Relaxed structures from a DFT study of these cases:
- a 2-atom Nb cluster on monolayer MoSe2
- a single Nb adatom on monolayer MoSe2
- a 3-atom Nb cluster on monolayer MoSe2
- a 4-atom Nb cluster on monolayer MoSe2
- a 5-atom Nb cluster on monolayer MoSe2
- a 6-atom Nb cluster on monolayer MoSe2

They can include metastable forms and reference structures, such as a clean host or a free molecule. Learned potentials proposed many of the starting structures, and made any amorphous part.

A slab (Mo16NbSe32, net moment 5 μB), relaxed in r2SCAN+rVV10:
49
Lattice="13.2152 0 0 6.6076 11.4447 0 0 0 21.8" pbc="T T F"
Se 4.956 0.954 1.988
Se 8.259 0.951 1.98
Se 11.564 0.954 1.988
Se 6.601 3.812 1.98
Se 9.919 3.812 1.98
Se 4.95 6.671 1.98
Se 8.26 6.676 1.982
Se 11.571 6.671 1.981
Se 14.867 6.676 1.989
Se 6.609 9.545 1.98
Se 9.911 9.546 1.981
Se 13.216 9.538 1.98
Se 16.517 9.538 1.979
Se 1.652 0.992 2.065
Se 3.272 3.797 2.065
Se 13.248 3.796 2.065
Mo 8.259 2.863 3.633
Mo 6.606 5.722 3.639
Mo 9.913 5.721 3.639
Mo 4.957 8.582 3.632
Mo 8.259 8.585 3.639
Mo 11.561 8.582 3.633
Mo 14.866 8.586 3.641
Mo 13.216 11.443 3.642
Mo 16.517 11.443 3.641
Mo 4.981 2.843 3.656
Mo 11.537 2.843 3.656
Mo 13.217 5.753 3.658
Mo 16.516 5.754 3.657
Mo 9.939 11.431 3.657
Mo 19.794 11.431 3.657
Mo 1.652 2.861 3.759
Se 4.972 0.944 5.317
Se 11.546 0.944 5.316
Se 8.259 0.954 5.292
Se 6.634 3.818 5.299
Se 9.886 3.818 5.299
Se 4.972 6.698 5.299
Se 8.26 6.676 5.292
Se 11.548 6.698 5.3
Se 14.867 6.696 5.317
Se 6.597 9.513 5.299
Se 9.923 9.513 5.3
Se 13.215 9.537 5.293
Se 16.519 9.537 5.292
Se 1.652 0.805 5.406
Se 3.434 3.89 5.406
Se 13.086 3.889 5.407
Nb 1.653 2.863 6.828

A slab (Mo16NbSe32, net moment 5 μB), relaxed in PBEsol:
49
Lattice="13.0708 0 0 6.5354 11.3196 0 0 0 21.5617" pbc="T T F"
Se 4.902 0.943 1.94
Se 8.169 0.94 1.934
Se 11.437 0.943 1.94
Se 6.527 3.769 1.933
Se 9.812 3.769 1.933
Se 4.894 6.598 1.933
Se 8.169 6.603 1.935
Se 11.445 6.598 1.933
Se 14.705 6.603 1.941
Se 6.536 9.443 1.933
Se 9.802 9.443 1.933
Se 13.074 9.435 1.934
Se 16.335 9.435 1.934
Se 1.634 0.984 2.018
Se 3.232 3.753 2.018
Se 13.106 3.753 2.018
Mo 6.536 0 3.603
Mo 9.803 0 3.603
Mo 4.925 2.812 3.617
Mo 8.169 2.832 3.592
Mo 11.413 2.812 3.617
Mo 6.533 5.658 3.597
Mo 9.806 5.658 3.597
Mo 13.074 5.689 3.618
Mo 16.335 5.689 3.618
Mo 4.903 8.489 3.592
Mo 8.169 8.493 3.598
Mo 11.436 8.489 3.592
Mo 14.705 8.491 3.603
Mo 9.83 11.308 3.618
Mo 19.579 11.308 3.618
Mo 1.634 2.83 3.722
Se 4.916 0.935 5.286
Se 8.169 0.944 5.26
Se 11.422 0.935 5.286
Se 6.562 3.777 5.267
Se 9.776 3.777 5.267
Se 4.919 6.625 5.267
Se 8.169 6.603 5.257
Se 11.42 6.625 5.267
Se 14.705 6.62 5.286
Se 6.525 9.408 5.267
Se 9.813 9.408 5.267
Se 13.07 9.433 5.26
Se 16.339 9.433 5.26
Se 1.634 0.786 5.369
Se 3.405 3.852 5.369
Se 12.934 3.852 5.369
Nb 1.634 2.83 6.761

A slab (Mo16NbSe32, net moment 5 μB), relaxed in rev-vdW-DF2:
49
Lattice="13.2148 0 0 6.6074 11.4444 0 0 0 21.7994" pbc="T T F"
Se 1.652 0.991 2.05
Se 4.956 0.953 1.971
Se 8.259 0.951 1.964
Se 11.562 0.954 1.971
Se 3.271 3.796 2.05
Se 6.599 3.812 1.963
Se 9.919 3.812 1.963
Se 13.247 3.796 2.05
Se 4.949 6.67 1.964
Se 8.259 6.676 1.966
Se 11.57 6.67 1.963
Se 14.867 6.676 1.971
Se 6.609 9.546 1.963
Se 9.91 9.546 1.963
Se 13.218 9.539 1.964
Se 16.516 9.539 1.964
Mo 6.609 -0.001 3.642
Mo 9.91 -0.001 3.642
Mo 8.259 2.863 3.632
Mo 6.605 5.721 3.638
Mo 9.914 5.721 3.638
Mo 4.957 8.582 3.632
Mo 8.259 8.586 3.638
Mo 11.562 8.582 3.632
Mo 14.867 8.585 3.642
Mo 4.981 2.842 3.657
Mo 11.538 2.842 3.657
Mo 13.219 5.754 3.657
Mo 16.515 5.754 3.657
Mo 9.94 11.432 3.657
Mo 19.793 11.432 3.657
Mo 1.652 2.861 3.76
Se 4.972 0.944 5.334
Se 11.546 0.944 5.334
Se 8.259 0.954 5.309
Se 6.635 3.818 5.316
Se 9.884 3.818 5.316
Se 4.972 6.698 5.316
Se 8.259 6.676 5.307
Se 11.547 6.698 5.316
Se 14.867 6.695 5.334
Se 6.596 9.512 5.316
Se 9.922 9.512 5.316
Se 13.214 9.537 5.309
Se 16.519 9.537 5.309
Se 1.652 0.798 5.421
Se 3.439 3.893 5.421
Se 13.08 3.893 5.421
Nb 1.652 2.861 6.827

A slab (Mo16Nb2Se32), relaxed in r2SCAN+rVV10:
50
Lattice="13.2152 0 0 6.6076 11.4447 0 0 0 21.8" pbc="T T F"
Se 1.71 0.987 1.899
Se 13.225 3.82 1.925
Se 11.557 6.672 1.929
Se 9.92 9.543 1.925
Se 8.302 0.927 2.039
Se 5.02 0.965 1.966
Se 11.564 0.95 1.962
Se 6.631 3.828 1.988
Se 9.894 3.811 1.957
Se 3.346 3.865 1.966
Se 4.954 6.726 2.039
Se 8.248 6.663 1.956
Se 14.887 6.728 2.028
Se 6.605 9.54 1.961
Se 13.271 9.529 2.028
Se 16.515 9.535 2.228
Mo 0.07 0.04 3.553
Mo 3.335 0.017 3.584
Mo 1.682 2.879 3.584
Mo 4.977 2.873 3.629
Mo 11.567 2.886 3.599
Mo 9.914 5.724 3.611
Mo 13.193 5.706 3.595
Mo 8.283 8.574 3.599
Mo 11.538 8.573 3.595
Mo 6.614 0 3.672
Mo 9.974 0.062 3.714
Mo 8.272 2.868 3.653
Mo 3.307 5.728 3.672
Mo 6.62 5.73 3.653
Mo 5.041 8.607 3.714
Mo 14.796 8.542 3.808
Se 1.711 0.988 5.229
Se 13.228 3.813 5.242
Se 9.916 9.55 5.242
Se 4.949 0.973 5.286
Se 11.729 1.007 5.257
Se 3.317 3.799 5.286
Se 6.617 3.82 5.306
Se 9.93 3.829 5.281
Se 14.796 6.526 5.316
Se 8.281 6.685 5.281
Se 11.552 6.669 5.26
Se 13.05 9.551 5.316
Se 6.737 9.655 5.257
Se 8.288 0.961 5.356
Se 4.976 6.697 5.356
Se 15.762 9.1 6.234
Nb 18.104 9.084 6.845
Nb 16.919 11.136 6.845

A slab (Mo16Nb2Se32), relaxed in r2SCAN+rVV10:
50
Lattice="13.2152 0 0 6.6076 11.4447 0 0 0 21.8" pbc="T T F"
Se 1.649 0.955 1.978
Se 4.958 0.953 1.986
Se 8.258 0.959 1.993
Se 11.558 0.959 1.985
Se 3.3 3.805 1.978
Se 6.605 3.833 2.044
Se 9.904 3.819 1.997
Se 13.208 3.817 1.985
Se 8.242 6.669 2.044
Se 11.558 6.675 1.993
Se 14.867 6.676 1.983
Se 6.614 9.545 1.978
Se 9.914 9.536 1.986
Se 13.222 9.534 1.997
Se 16.519 9.537 1.983
Se 4.994 6.654 2.065
Mo 3.302 0.001 3.638
Mo 13.215 0.004 3.637
Mo 11.559 2.864 3.647
Mo 14.863 2.859 3.637
Mo 13.217 5.725 3.644
Mo 16.487 5.695 3.647
Mo 18.179 8.624 3.647
Mo 16.518 11.442 3.644
Mo 6.609 0 3.651
Mo 4.926 2.846 3.656
Mo 8.269 2.852 3.663
Mo 6.643 5.701 3.75
Mo 9.925 5.719 3.663
Mo 8.258 8.617 3.656
Mo 11.564 8.582 3.65
Mo 14.878 8.577 3.652
Se 4.943 0.931 5.309
Se 8.268 0.934 5.312
Se 1.647 0.956 5.295
Se 11.566 0.956 5.298
Se 3.281 3.803 5.319
Se 9.919 3.811 5.326
Se 13.214 3.812 5.298
Se 4.881 6.719 5.329
Se 11.584 6.679 5.312
Se 14.857 6.67 5.315
Se 13.221 9.534 5.304
Se 16.52 9.548 5.315
Se 6.607 9.562 5.319
Se 9.925 9.559 5.309
Se 6.58 3.705 5.363
Se 8.34 6.755 5.363
Nb 6.729 5.652 7.085
Nb 4.926 6.696 7.828

A slab (Mo16Nb2Se32, net moment 2 μB), relaxed in r2SCAN+rVV10:
50
Lattice="13.2152 0 0 6.6076 11.4447 0 0 0 21.8" pbc="T T F"
Se 1.647 0.938 2.023
Se 4.989 0.973 1.951
Se 8.293 0.965 1.986
Se 3.293 3.791 1.967
Se 6.634 3.838 1.987
Se 9.931 3.826 2.005
Se 13.205 3.804 1.993
Se 4.95 6.641 1.952
Se 11.548 6.672 1.992
Se 14.841 6.661 1.954
Se 9.896 9.541 2.024
Se 13.189 9.54 1.967
Se 16.485 9.55 1.953
Se 11.62 0.927 2.059
Se 8.265 6.739 2.06
Se 6.584 9.524 2.059
Mo 3.363 0.035 3.643
Mo 6.624 0.013 3.626
Mo 4.975 2.869 3.626
Mo 14.86 2.872 3.647
Mo 13.209 5.72 3.642
Mo 16.501 5.707 3.609
Mo 18.06 8.518 3.62
Mo 11.57 8.57 3.647
Mo 14.844 8.575 3.609
Mo 8.277 2.87 3.651
Mo 11.57 2.873 3.673
Mo 6.593 5.731 3.659
Mo 9.926 5.723 3.673
Mo 8.259 8.658 3.713
Mo 6.671 11.408 3.714
Mo 16.519 11.429 3.659
Se 5.02 0.99 5.293
Se 8.266 0.957 5.303
Se 3.313 3.823 5.279
Se 6.614 3.818 5.302
Se 9.911 3.815 5.332
Se 13.223 3.827 5.318
Se 4.9 6.62 5.295
Se 11.578 6.677 5.319
Se 14.862 6.673 5.277
Se 13.227 9.541 5.279
Se 16.443 9.517 5.293
Se 1.809 0.997 5.383
Se 11.573 0.951 5.352
Se 8.262 6.686 5.351
Se 6.313 9.368 5.436
Se 10.027 9.651 5.382
Nb 8.165 9.1 6.999
Nb 7.008 11.105 7

A slab (Mo16Nb2Se32, net moment 2 μB), relaxed in r2SCAN+rVV10:
50
Lattice="13.2152 0 0 6.6076 11.4447 0 0 0 21.8" pbc="T T F"
Se 11.58 0.949 2.018
Se 1.635 0.95 2.021
Se 4.954 0.954 1.988
Se 8.261 0.954 1.988
Se 3.3 3.813 1.994
Se 6.609 3.815 1.995
Se 9.915 3.814 1.995
Se 13.216 3.829 1.98
Se 4.955 6.676 1.993
Se 8.262 6.677 1.996
Se 11.566 6.676 1.996
Se 14.863 6.676 1.994
Se 6.608 9.546 2.034
Se 9.909 9.535 1.996
Se 13.214 9.535 1.99
Se 16.519 9.535 1.993
Mo 11.589 2.878 3.649
Mo 16.518 5.724 3.649
Mo 13.215 11.443 3.645
Mo 16.51 11.44 3.649
Mo 13.214 0.003 3.697
Mo 4.955 2.857 3.65
Mo 8.262 2.857 3.651
Mo 14.844 2.881 3.652
Mo 6.608 5.724 3.653
Mo 9.913 5.724 3.652
Mo 13.215 5.721 3.656
Mo 8.271 8.57 3.665
Mo 11.565 8.584 3.652
Mo 14.865 8.584 3.65
Mo 18.157 8.569 3.661
Mo 9.922 11.442 3.65
Se 1.696 0.994 5.339
Se 4.968 0.953 5.31
Se 8.249 0.952 5.309
Se 11.521 0.987 5.341
Se 3.304 3.823 5.305
Se 6.608 3.812 5.306
Se 9.915 3.818 5.306
Se 13.214 3.816 5.337
Se 4.948 6.66 5.315
Se 8.265 6.659 5.317
Se 11.565 6.678 5.311
Se 14.868 6.678 5.31
Se 6.602 9.476 5.341
Se 9.92 9.539 5.316
Se 13.216 9.539 5.306
Se 16.511 9.538 5.315
Nb 13.213 0.094 7.184
Nb 13.078 1.512 8.653

A slab (Mo16Nb2Se32), relaxed in r2SCAN+rVV10:
50
Lattice="13.2152 0 0 6.6076 11.4447 0 0 0 21.8" pbc="T T F"
Se 4.971 0.937 1.927
Se 1.657 0.951 1.941
Se 3.32 3.752 1.881
Se 4.969 6.669 1.898
Se 14.827 6.687 1.887
Se 9.934 9.532 1.927
Se 13.213 9.538 1.942
Se 6.671 9.553 1.881
Se 16.489 9.565 1.886
Se 8.273 0.977 1.964
Se 11.566 0.957 1.952
Se 6.603 3.846 2.002
Se 9.906 3.816 1.973
Se 13.213 3.811 1.953
Se 8.23 6.664 2.001
Se 11.552 6.652 1.964
Mo 16.496 5.696 3.477
Mo 18.183 8.616 3.478
Mo 6.617 0 3.603
Mo 4.927 2.828 3.593
Mo 1.667 2.86 3.591
Mo 8.281 2.863 3.642
Mo 11.567 2.859 3.623
Mo 9.92 5.702 3.64
Mo 13.234 5.717 3.603
Mo 8.275 8.624 3.592
Mo 11.568 8.575 3.604
Mo 14.879 8.576 3.571
Mo 6.616 11.43 3.59
Mo 9.927 11.436 3.589
Mo 16.533 11.432 3.602
Mo 6.518 5.774 3.671
Se 1.662 0.947 5.249
Se 3.337 3.868 5.235
Se 6.579 9.481 5.235
Se 13.236 9.525 5.245
Se 4.953 0.93 5.256
Se 8.277 0.928 5.27
Se 11.582 0.935 5.259
Se 6.541 3.786 5.258
Se 9.929 3.805 5.301
Se 13.24 3.807 5.26
Se 8.252 6.747 5.256
Se 11.593 6.673 5.27
Se 14.945 6.682 5.251
Se 16.552 9.47 5.25
Se 9.93 9.551 5.256
Nb 4.524 6.929 5.568
Nb 6.362 5.866 6.776
Se 4.711 6.829 8.233

A slab (Mo16Nb2Se32), relaxed in PBEsol:
50
Lattice="13.0708 0 0 6.5354 11.3196 0 0 0 21.5617" pbc="T T F"
Se 1.616 0.935 1.937
Se 4.957 0.975 1.86
Se 8.232 0.955 1.928
Se 3.266 3.765 1.893
Se 6.577 3.821 1.928
Se 13.058 3.762 1.927
Se 11.421 6.597 1.927
Se 14.686 6.592 1.89
Se 9.787 9.422 1.937
Se 13.063 9.436 1.893
Se 11.488 0.908 2.008
Se 9.832 3.79 1.951
Se 4.913 6.623 1.952
Se 8.165 6.665 2.008
Se 16.361 9.433 1.952
Se 6.532 9.431 2.124
Mo 3.331 0.036 3.522
Mo 6.564 0.015 3.553
Mo 4.929 2.847 3.553
Mo 8.193 2.844 3.595
Mo 11.451 2.835 3.625
Mo 14.708 2.845 3.582
Mo 16.315 5.645 3.557
Mo 6.53 5.673 3.632
Mo 9.815 5.67 3.626
Mo 13.069 5.659 3.583
Mo 11.452 8.484 3.582
Mo 14.68 8.477 3.558
Mo 16.347 11.308 3.632
Mo 0.065 0.03 3.688
Mo 17.891 8.443 3.69
Mo 8.228 8.531 3.689
Se 4.958 0.976 5.204
Se 3.287 3.775 5.222
Se 14.694 6.597 5.232
Se 13.082 9.449 5.222
Se 11.458 0.947 5.329
Se 1.81 0.981 5.258
Se 8.164 0.957 5.256
Se 6.545 3.762 5.256
Se 9.809 3.777 5.282
Se 13.091 3.786 5.264
Se 4.829 6.484 5.281
Se 8.183 6.62 5.329
Se 11.458 6.615 5.265
Se 16.199 9.43 5.281
Se 9.924 9.566 5.259
Se 5.93 9.083 5.888
Nb 8.116 8.952 6.827
Nb 6.907 11.043 6.826

A slab (Mo16Nb2Se32), relaxed in rev-vdW-DF2:
50
Lattice="13.2148 0 0 6.6074 11.4444 0 0 0 21.7994" pbc="T T F"
Se 5.012 0.987 1.887
Se 3.309 3.814 1.917
Se 13.203 3.807 1.949
Se 11.55 6.67 1.95
Se 14.854 6.668 1.919
Se 13.217 9.542 1.917
Se 1.643 0.95 1.957
Se 11.608 0.923 2.027
Se 8.322 0.965 1.955
Se 9.938 3.831 1.976
Se 6.648 3.864 1.956
Se 4.969 6.714 2
Se 8.255 6.73 2.027
Se 9.903 9.531 1.957
Se 16.558 9.53 2
Se 6.602 9.534 2.174
Mo 3.369 0.038 3.555
Mo 6.637 0.016 3.59
Mo 4.984 2.879 3.59
Mo 8.283 2.875 3.631
Mo 14.871 2.883 3.611
Mo 13.214 5.722 3.617
Mo 16.496 5.706 3.598
Mo 11.585 8.576 3.611
Mo 14.841 8.572 3.598
Mo 0.061 0.042 3.717
Mo 11.578 2.867 3.658
Mo 6.607 5.734 3.671
Mo 9.924 5.733 3.658
Mo 8.327 8.615 3.717
Mo 16.528 11.438 3.671
Mo 18.1 8.543 3.772
Se 5.012 0.986 5.25
Se 1.819 0.996 5.285
Se 8.255 0.971 5.303
Se 3.321 3.814 5.267
Se 6.62 3.803 5.303
Se 9.92 3.82 5.324
Se 13.235 3.828 5.306
Se 4.883 6.54 5.332
Se 11.585 6.687 5.306
Se 14.855 6.669 5.279
Se 16.364 9.543 5.332
Se 13.223 9.552 5.267
Se 10.031 9.66 5.285
Se 11.589 0.957 5.372
Se 8.275 6.697 5.372
Se 5.926 9.144 6.115
Nb 8.209 9.073 6.895
Nb 7.006 11.157 6.895

A slab (Mo16Nb2Se32, net moment 2 μB), relaxed in PBEsol:
50
Lattice="13.0708 0 0 6.5354 11.3196 0 0 0 21.5617" pbc="T T F"
Se 4.902 0.943 1.939
Se 8.17 0.942 1.941
Se 3.262 3.772 1.949
Se 6.537 3.773 1.948
Se 9.81 3.772 1.95
Se 13.071 3.786 1.934
Se 4.9 6.604 1.945
Se 8.171 6.605 1.947
Se 14.698 6.601 1.95
Se 9.802 9.429 1.948
Se 13.069 9.43 1.943
Se 16.338 9.43 1.946
Se 1.616 0.942 1.978
Se 11.454 0.94 1.977
Se 11.441 6.601 1.951
Se 6.535 9.447 1.988
Mo 4.901 2.825 3.608
Mo 8.171 2.824 3.609
Mo 11.465 2.848 3.615
Mo 14.679 2.851 3.616
Mo 6.535 5.662 3.611
Mo 9.803 5.662 3.611
Mo 13.07 5.654 3.62
Mo 16.338 5.662 3.608
Mo 8.18 8.477 3.623
Mo 11.439 8.49 3.612
Mo 14.702 8.491 3.61
Mo 17.959 8.476 3.62
Mo 9.816 11.316 3.607
Mo 13.071 11.317 3.604
Mo 16.329 11.314 3.608
Mo 13.07 0.004 3.662
Se 4.914 0.942 5.274
Se 8.158 0.941 5.274
Se 1.688 0.983 5.304
Se 11.387 0.978 5.312
Se 3.269 3.782 5.271
Se 6.536 3.77 5.269
Se 9.804 3.779 5.272
Se 13.07 3.769 5.312
Se 4.895 6.587 5.28
Se 8.174 6.587 5.282
Se 11.436 6.605 5.277
Se 14.706 6.606 5.276
Se 6.531 9.372 5.308
Se 9.81 9.436 5.28
Se 13.071 9.434 5.273
Se 16.331 9.434 5.281
Nb 13.079 0.109 7.136
Nb 12.949 1.542 8.573

A slab (Mo16Nb2Se32, net moment 2 μB), relaxed in rev-vdW-DF2:
50
Lattice="13.2148 0 0 6.6074 11.4444 0 0 0 21.7994" pbc="T T F"
Se 1.641 0.954 2
Se 4.957 0.954 1.973
Se 8.259 0.954 1.973
Se 11.574 0.953 1.998
Se 3.299 3.814 1.983
Se 6.607 3.816 1.984
Se 9.915 3.814 1.982
Se 13.214 3.826 1.964
Se 4.954 6.675 1.98
Se 8.26 6.677 1.98
Se 11.566 6.676 1.981
Se 14.864 6.675 1.982
Se 6.607 9.543 2.01
Se 9.911 9.533 1.979
Se 13.215 9.535 1.976
Se 16.518 9.533 1.978
Mo 9.924 11.44 3.646
Mo 13.216 11.443 3.647
Mo 16.508 11.439 3.646
Mo -0.001 0 3.683
Mo 4.954 2.856 3.653
Mo 8.261 2.855 3.652
Mo 11.589 2.878 3.653
Mo 14.841 2.88 3.655
Mo 6.607 5.725 3.656
Mo 9.912 5.726 3.652
Mo 13.214 5.718 3.656
Mo 16.518 5.724 3.653
Mo 8.269 8.572 3.662
Mo 11.566 8.584 3.653
Mo 14.864 8.584 3.653
Mo 18.159 8.571 3.661
Se 1.692 0.984 5.343
Se 4.966 0.951 5.326
Se 8.252 0.951 5.326
Se 11.527 0.98 5.349
Se 3.301 3.821 5.325
Se 6.608 3.812 5.323
Se 9.913 3.823 5.321
Se 4.95 6.663 5.333
Se 8.265 6.663 5.334
Se 11.564 6.677 5.327
Se 14.866 6.677 5.327
Se 9.918 9.539 5.33
Se 13.215 9.538 5.324
Se 16.512 9.539 5.331
Se 13.213 3.815 5.354
Se 6.605 9.491 5.356
Nb 13.22 0.137 7.253
Nb 13.103 1.581 8.69

A slab (Mo16Nb3Se32, net moment 1 μB), relaxed in r2SCAN+rVV10:
51
Lattice="13.2152 0 0 6.6076 11.4447 0 0 0 21.8" pbc="T T F"
Se 8.258 0.979 1.932
Se 11.561 0.983 1.927
Se 4.977 6.661 1.932
Se 14.841 6.667 1.929
Se 6.633 9.52 1.927
Se 13.195 9.519 1.929
Se 16.518 9.537 1.899
Se 9.913 3.818 2.007
Se 8.263 6.676 2.007
Se 11.562 6.675 2.004
Se 1.687 0.974 2.066
Se 4.921 0.974 2.065
Se 3.304 3.775 2.065
Se 6.54 3.776 2.073
Se 13.288 3.776 2.081
Se 9.913 9.62 2.081
Mo 16.508 5.796 3.584
Mo 14.873 8.587 3.574
Mo 18.166 8.588 3.57
Mo 13.273 11.398 3.584
Mo 16.52 11.439 3.57
Mo 19.754 11.405 3.579
Mo 8.267 2.836 3.654
Mo 11.553 2.832 3.655
Mo 6.59 5.742 3.654
Mo 9.913 5.723 3.668
Mo 13.233 5.751 3.655
Mo 8.23 8.589 3.656
Mo 11.597 8.585 3.654
Mo 3.305 0.086 3.77
Mo 1.728 2.82 3.77
Mo 4.886 2.821 3.765
Se 16.523 9.539 5.221
Se 8.303 0.907 5.266
Se 11.519 0.908 5.271
Se 6.636 3.831 5.349
Se 9.912 3.803 5.312
Se 4.937 6.737 5.266
Se 8.249 6.681 5.312
Se 11.574 6.683 5.318
Se 14.879 6.742 5.278
Se 6.545 9.522 5.271
Se 13.277 9.514 5.278
Se 13.186 3.835 5.353
Se 9.915 9.502 5.353
Se 1.429 0.825 5.461
Se 5.184 0.824 5.472
Se 3.305 4.077 5.472
Nb 3.304 0.462 7.082
Nb 2.052 2.631 7.081
Nb 4.543 2.623 7.099

A slab (Mo16Nb3Se32, net moment 1 μB), relaxed in r2SCAN+rVV10:
51
Lattice="13.2152 0 0 6.6076 11.4447 0 0 0 21.8" pbc="T T F"
Se 1.63 0.938 1.931
Se 8.282 0.938 1.93
Se 4.955 0.954 1.899
Se 3.304 3.842 1.928
Se 6.605 3.842 1.93
Se 9.887 9.526 1.931
Se 13.238 9.524 1.928
Se 4.956 6.678 2.003
Se 6.605 9.536 2.003
Se 16.521 9.536 2.003
Se 11.564 1.036 2.077
Se 9.946 3.835 2.062
Se 13.18 3.834 2.064
Se 8.331 6.635 2.078
Se 11.562 6.636 2.064
Se 14.799 6.637 2.074
Mo 3.31 0.003 3.574
Mo 6.602 0.001 3.572
Mo 1.718 2.822 3.585
Mo 8.194 2.823 3.582
Mo 4.954 2.856 3.572
Mo 11.563 8.66 3.585
Mo 0.028 0.005 3.654
Mo 9.885 0.006 3.654
Mo 3.312 5.696 3.654
Mo 6.599 5.696 3.654
Mo 4.955 8.583 3.665
Mo 8.278 8.605 3.654
Mo 14.848 8.604 3.654
Mo 11.561 2.951 3.768
Mo 9.988 5.676 3.769
Mo 13.144 5.681 3.764
Se 4.957 0.954 5.224
Se 1.712 0.935 5.273
Se 8.199 0.935 5.27
Se 3.349 3.772 5.273
Se 6.561 3.772 5.271
Se 4.956 6.664 5.313
Se 6.617 9.543 5.313
Se 16.509 9.543 5.313
Se 9.925 9.598 5.273
Se 13.201 9.598 5.273
Se 11.563 0.924 5.354
Se 8.233 6.691 5.354
Se 14.894 6.691 5.35
Se 9.685 3.684 5.472
Se 13.439 3.689 5.471
Se 11.567 6.933 5.471
Nb 11.563 3.327 7.092
Nb 10.314 5.49 7.091
Nb 12.808 5.487 7.103

A slab (Mo16Nb3Se32, net moment 1 μB), relaxed in r2SCAN+rVV10:
51
Lattice="13.2152 0 0 6.6076 11.4447 0 0 0 21.8" pbc="T T F"
Se 11.561 0.945 1.988
Se 1.649 0.955 1.992
Se 4.948 0.952 1.984
Se 8.262 0.957 1.984
Se 3.294 3.809 1.984
Se 6.6 3.813 1.98
Se 9.902 3.836 2.041
Se 13.202 3.799 1.986
Se 4.959 6.675 1.982
Se 14.877 6.684 1.958
Se 6.619 9.528 1.999
Se 9.896 9.544 1.993
Se 13.221 9.544 1.973
Se 16.522 9.537 1.993
Se 8.294 6.657 2.063
Se 11.526 6.678 2.052
Mo 6.61 0.002 3.636
Mo 1.651 2.857 3.648
Mo 4.951 2.858 3.642
Mo 8.234 2.854 3.646
Mo 6.579 5.701 3.648
Mo 13.249 5.726 3.619
Mo 16.514 5.724 3.633
Mo 4.959 8.577 3.649
Mo 11.566 8.643 3.647
Mo 14.863 8.578 3.641
Mo 6.606 11.442 3.65
Mo 3.299 0.002 3.652
Mo 9.91 0 3.651
Mo 11.554 2.841 3.656
Mo 9.926 5.689 3.745
Mo 8.267 8.605 3.676
Se 8.248 0.944 5.305
Se 11.569 0.934 5.314
Se 1.651 0.956 5.31
Se 4.957 0.956 5.299
Se 3.305 3.815 5.298
Se 6.59 3.803 5.314
Se 13.201 3.841 5.304
Se 4.934 6.671 5.303
Se 8.181 6.695 5.341
Se 14.875 6.673 5.304
Se 6.595 9.547 5.317
Se 16.514 9.531 5.299
Se 9.918 9.556 5.33
Se 13.231 9.562 5.31
Se 9.918 3.698 5.411
Se 11.735 6.775 5.386
Nb 10.041 5.669 7.019
Nb 11.995 4.306 7.673
Nb 12.215 6.597 7.882

A slab (Mo16Nb3Se32, net moment 1 μB), relaxed in r2SCAN+rVV10:
51
Lattice="13.2152 0 0 6.6076 11.4447 0 0 0 21.8" pbc="T T F"
Se 1.65 0.955 1.995
Se 4.955 0.962 2.009
Se 8.256 0.958 1.996
Se 11.57 0.953 1.99
Se 3.309 3.817 2.008
Se 6.601 3.821 1.998
Se 9.912 3.816 1.99
Se 13.22 3.814 2.003
Se 4.953 6.678 2.001
Se 8.259 6.678 1.996
Se 11.565 6.663 1.987
Se 14.87 6.674 2.004
Se 6.607 9.535 1.997
Se 9.907 9.537 1.991
Se 13.223 9.529 2.004
Se 16.52 9.529 1.997
Mo 8.262 2.879 3.647
Mo 11.556 8.566 3.636
Mo 16.53 11.44 3.643
Mo 0.001 -0.001 3.654
Mo 3.293 0.001 3.652
Mo 1.656 2.857 3.662
Mo 4.958 2.873 3.67
Mo 11.56 2.858 3.653
Mo 3.305 5.724 3.664
Mo 6.607 5.728 3.655
Mo 9.913 5.719 3.651
Mo 13.213 5.724 3.658
Mo 4.958 8.584 3.655
Mo 8.258 8.584 3.654
Mo 14.877 8.578 3.665
Mo 13.214 11.442 3.651
Se 1.647 0.949 5.319
Se 4.931 0.965 5.338
Se 8.274 0.96 5.293
Se 11.567 0.953 5.313
Se 3.297 3.822 5.325
Se 6.615 3.831 5.32
Se 9.916 3.818 5.315
Se 13.212 3.812 5.311
Se 4.96 6.68 5.319
Se 8.261 6.677 5.309
Se 11.557 6.67 5.313
Se 14.868 6.668 5.322
Se 6.609 9.537 5.314
Se 9.921 9.534 5.314
Se 13.202 9.512 5.338
Se 16.51 9.549 5.334
Nb 12.247 10.854 7.446
Nb 14.679 11.007 7.565
Nb 6.954 0.575 9.186

A slab (Mo16Nb3Se32, net moment 1 μB), relaxed in PBEsol:
51
Lattice="13.0708 0 0 6.5354 11.3196 0 0 0 21.5617" pbc="T T F"
Se 1.61 0.927 1.882
Se 4.902 0.943 1.851
Se 8.193 0.927 1.882
Se 3.269 3.802 1.881
Se 6.533 3.802 1.881
Se 9.777 9.42 1.882
Se 13.096 9.42 1.881
Se 11.437 1.027 2.032
Se 9.844 3.797 2.018
Se 13.03 3.797 2.018
Se 4.902 6.606 1.96
Se 8.241 6.561 2.032
Se 11.437 6.556 2.018
Se 14.633 6.562 2.031
Se 6.533 9.431 1.959
Se 16.341 9.431 1.96
Mo 3.273 0.003 3.53
Mo 6.53 0.002 3.53
Mo 1.702 2.791 3.545
Mo 4.901 2.824 3.53
Mo 8.102 2.791 3.545
Mo 11.437 8.569 3.545
Mo 0.029 0.007 3.616
Mo 9.775 0.008 3.615
Mo 3.275 5.631 3.615
Mo 6.528 5.631 3.615
Mo 4.902 8.49 3.63
Mo 8.19 8.511 3.615
Mo 14.683 8.51 3.615
Mo 11.437 2.911 3.732
Mo 9.873 5.619 3.731
Mo 13.002 5.62 3.73
Se 1.697 0.924 5.242
Se 4.901 0.943 5.189
Se 8.106 0.925 5.241
Se 3.316 3.728 5.242
Se 6.488 3.728 5.241
Se 9.818 9.497 5.241
Se 13.055 9.497 5.242
Se 11.437 0.909 5.324
Se 4.902 6.589 5.281
Se 8.139 6.62 5.324
Se 14.734 6.62 5.322
Se 6.547 9.44 5.282
Se 16.326 9.44 5.281
Se 9.568 3.637 5.418
Se 13.306 3.638 5.417
Se 11.438 6.875 5.416
Nb 11.437 3.276 7.019
Nb 10.189 5.438 7.018
Nb 12.684 5.437 7.02
